First-principles data

crystal	system	functional	remark	result
the reaction CH2C(O)CHCC* → CCCHCO* + CH2* on Ru(10-11)	-	harmonic transition-state theory on r2SCAN+rVV10//rev-vdW-DF2	the same calculation in rev-vdW-DF2 missed its lab check on barriers	log10 of the forward rate constant in s⁻¹ (200 °C) 3.0; log10 of the forward rate constant in s⁻¹ (300 °C) 4.8; log10 of the forward rate constant in s⁻¹ (400 °C) 6.1; log10 of the backward rate constant in s⁻¹ (300 °C, per site at unit coverages) 4.0
surface reaction AlH(ads) → Al(ads) + H(ads) on Ir(111)	-	harmonic transition-state theory on optB88-vdW//rev-vdW-DF2	the same calculation in rev-vdW-DF2 missed its lab check on barriers; an earlier saddle may be higher	log10 of the forward rate constant in s⁻¹ (200 °C) 10.8; log10 of the forward rate constant in s⁻¹ (300 °C) 11.2; log10 of the forward rate constant in s⁻¹ (400 °C) 11.4; log10 of the backward rate constant in s⁻¹ (300 °C, per site at unit coverages) 11.6
elementary step Ta(HBr)(NH<sub>2</sub>)Br(ad) → Ta(NH<sub>2</sub>)Br(ad) + HBr(ad) on ε-TaN(10-11) terminated by N atoms	-	harmonic transition-state theory on optB88-vdW//rev-vdW-DF2	the same calculation in rev-vdW-DF2 missed its lab check on barriers	log10 of the forward rate constant in s⁻¹ (200 °C) 11.8; log10 of the forward rate constant in s⁻¹ (300 °C) 11.9; log10 of the forward rate constant in s⁻¹ (400 °C) 12.0; log10 of the backward rate constant in s⁻¹ (300 °C, per site at unit coverages) 7.8
the reaction Ru(acac)(CO)2* → Ru(acac)(CO)* + CO* on Ru/Si-terminated CsCl-type RuSi(110)	acac: acetylacetonate	harmonic transition-state theory on rev-vdW-DF2	this method missed its lab check on barriers	log10 of the forward rate constant in s⁻¹ (200 °C) 7.8; log10 of the forward rate constant in s⁻¹ (300 °C) 8.9; log10 of the forward rate constant in s⁻¹ (400 °C) 9.6; log10 of the backward rate constant in s⁻¹ (300 °C, per site at unit coverages) 7.4
reaction Co(iPr-amd)* → Co(CH3CH(CH2)NC(CH3)NCH(CH3)CH3)* + H* on Al/Co-terminated CoAl(110)	iPr-amd: N,N'-diisopropylacetamidinate	harmonic transition-state theory on optB88-vdW//rev-vdW-DF2	the same calculation in rev-vdW-DF2 missed its lab check on barriers; the program warned about an electronic state	log10 of the forward rate constant in s⁻¹ (200 °C) 6.2; log10 of the forward rate constant in s⁻¹ (300 °C) 7.6; log10 of the forward rate constant in s⁻¹ (400 °C) 8.7; log10 of the backward rate constant in s⁻¹ (300 °C, per site at unit coverages) 5.0
surface reaction Al(CH<sub>3</sub>)* + H* = Al* + CH<sub>4</sub>* on the Al/Rh-terminated (110) facet of RhAl	-	harmonic transition-state theory on r2SCAN+rVV10//rev-vdW-DF2	the same calculation in rev-vdW-DF2 missed its lab check on barriers	log10 of the forward rate constant in s⁻¹ (200 °C, per site at unit coverages) -8.4; log10 of the forward rate constant in s⁻¹ (300 °C, per site at unit coverages) -4.7; log10 of the forward rate constant in s⁻¹ (400 °C, per site at unit coverages) -2.1; log10 of the backward rate constant in s⁻¹ (300 °C, per site at unit coverages) 2.6
the reaction HCO* → CH* + O* on Al/Ni-terminated NiAl(110)	-	harmonic transition-state theory on rev-vdW-DF2	this method missed its lab check on barriers	log10 of the forward rate constant in s⁻¹ (200 °C) 6.8; log10 of the forward rate constant in s⁻¹ (300 °C) 7.9; log10 of the forward rate constant in s⁻¹ (400 °C) 8.6; log10 of the backward rate constant in s⁻¹ (300 °C, per site at unit coverages) -1.0
dissociation of adsorbed CH<sub>3</sub>C(CH)OH into adsorbed CH<sub>3</sub>C(CH)O and H on Mo(110)	-	harmonic transition-state theory on RPBE//rev-vdW-DF2	-	log10 of the forward rate constant in s⁻¹ (200 °C) 9.7; log10 of the forward rate constant in s⁻¹ (300 °C) 10.3; log10 of the forward rate constant in s⁻¹ (400 °C) 10.8; log10 of the backward rate constant in s⁻¹ (300 °C, per site at unit coverages) 1.0
decomposition of adsorbed Rh(CH<sub>3</sub>)(PF<sub>3</sub>)<sub>2</sub> to adsorbed Rh(PF<sub>3</sub>)<sub>2</sub> and adsorbed CH<sub>3</sub> on the Rh(111) surface	-	harmonic transition-state theory on optB88-vdW//rev-vdW-DF2	the same calculation in rev-vdW-DF2 missed its lab check on barriers; DFT didn't follow the whole path	log10 of the forward rate constant in s⁻¹ (200 °C) 10.4; log10 of the forward rate constant in s⁻¹ (300 °C) 10.8; log10 of the forward rate constant in s⁻¹ (400 °C) 11.0; log10 of the backward rate constant in s⁻¹ (300 °C, per site at unit coverages) 10.8
decomposition of adsorbed CHNH<sub>2</sub> to adsorbed NH<sub>2</sub> and adsorbed CH on the Co(0001) surface	-	harmonic transition-state theory on rev-vdW-DF2	this method missed its lab check on barriers	log10 of the forward rate constant in s⁻¹ (200 °C) 5.7; log10 of the forward rate constant in s⁻¹ (300 °C) 7.1; log10 of the forward rate constant in s⁻¹ (400 °C) 8.1; log10 of the backward rate constant in s⁻¹ (300 °C, per site at unit coverages) 2.1
surface reaction ZnF(ads) → Zn(ads) + F(ads) on W(110)	-	harmonic transition-state theory on rev-vdW-DF2	this method missed its lab check on barriers	log10 of the forward rate constant in s⁻¹ (200 °C) 12.1; log10 of the forward rate constant in s⁻¹ (300 °C) 12.2; log10 of the forward rate constant in s⁻¹ (400 °C) 12.2; log10 of the backward rate constant in s⁻¹ (300 °C, per site at unit coverages) 9.9
reaction Mo((CH3)3CN)(N(CH3)2)2* → Mo(N(CH3)2)2* + (CH3)3CN* on Mo/N-terminated β-Mo2N(001)	-	harmonic transition-state theory on rev-vdW-DF2	this method missed its lab check on barriers; the program warned about an electronic state; the barrier may be too low, as DFT didn't follow the whole path	log10 of the forward rate constant in s⁻¹ (200 °C) 1.7; log10 of the forward rate constant in s⁻¹ (300 °C) 3.7; log10 of the forward rate constant in s⁻¹ (400 °C) 5.1; log10 of the backward rate constant in s⁻¹ (300 °C, per site at unit coverages) 2.4
*SiHI → *SiI + *H on CoSi<sub>2</sub>(111) (Si-terminated)	-	harmonic transition-state theory on r2SCAN+rVV10//rev-vdW-DF2	the same calculation in rev-vdW-DF2 missed its lab check on barriers	log10 of the forward rate constant in s⁻¹ (200 °C) 4.7; log10 of the forward rate constant in s⁻¹ (300 °C) 6.2; log10 of the forward rate constant in s⁻¹ (400 °C) 7.3; log10 of the backward rate constant in s⁻¹ (300 °C, per site at unit coverages) 2.8
the reaction CH3* → CH2* + H* on Al-terminated γ-TiAl(110)	-	harmonic transition-state theory on optB88-vdW//rev-vdW-DF2	the same calculation in rev-vdW-DF2 missed its lab check on barriers	log10 of the forward rate constant in s⁻¹ (200 °C) 2.6; log10 of the forward rate constant in s⁻¹ (300 °C) 4.1; log10 of the forward rate constant in s⁻¹ (400 °C) 5.2; log10 of the backward rate constant in s⁻¹ (300 °C, per site at unit coverages) -0.3
surface reaction PF(ads) → F(ads) + P(ads) on Si-terminated t-MoSi<sub>2</sub>(112), t = tetragonal	-	harmonic transition-state theory on optB88-vdW//rev-vdW-DF2	the same calculation in rev-vdW-DF2 missed its lab check on barriers	log10 of the forward rate constant in s⁻¹ (200 °C) 8.3; log10 of the forward rate constant in s⁻¹ (300 °C) 9.1; log10 of the forward rate constant in s⁻¹ (400 °C) 9.6
reaction H2* → 2 H* on Si-terminated TiSi(210) (axes b < c < a)	-	harmonic transition-state theory on optB88-vdW//rev-vdW-DF2	the same calculation in rev-vdW-DF2 missed its lab check on barriers	log10 of the forward rate constant in s⁻¹ (200 °C) 7.1; log10 of the forward rate constant in s⁻¹ (300 °C) 8.1; log10 of the forward rate constant in s⁻¹ (400 °C) 8.8; log10 of the backward rate constant in s⁻¹ (300 °C, per site at unit coverages) 7.6; log10 of the reaction probability per collision from the gas (300 °C) -4.0
formation of iPr-amd* and SiH<sub>2</sub>* from SiH<sub>2</sub>N(C(CH<sub>3</sub>)(NCH(CH<sub>3</sub>)<sub>2</sub>))(CH(CH<sub>3</sub>)<sub>2</sub>)* on the (111) surface of copper	iPr-amd: N,N'-diisopropylacetamidinate	harmonic transition-state theory on RPBE//rev-vdW-DF2	-	log10 of the forward rate constant in s⁻¹ (200 °C) 0.7; log10 of the forward rate constant in s⁻¹ (300 °C) 2.7; log10 of the forward rate constant in s⁻¹ (400 °C) 4.1; log10 of the backward rate constant in s⁻¹ (300 °C, per site at unit coverages) 7.9
reaction Ti(N(CH3)2)3(Cp)* → Ti(cyclo[CCHCHCHCH])(N(CH3)2)3* + H* on Si-terminated C54-TiSi2(111)	-	harmonic transition-state theory on optB88-vdW//rev-vdW-DF2	the same calculation in rev-vdW-DF2 missed its lab check on barriers; the surface itself rearranges; no saddle, as the path falls straight to the products	log10 of the forward rate constant in s⁻¹ (200 °C) 1.3; log10 of the forward rate constant in s⁻¹ (300 °C) 3.2; log10 of the forward rate constant in s⁻¹ (400 °C) 4.5; log10 of the backward rate constant in s⁻¹ (300 °C, per site at unit coverages) 3.5; log10 of the reaction probability per collision from the gas (300 °C) -5.9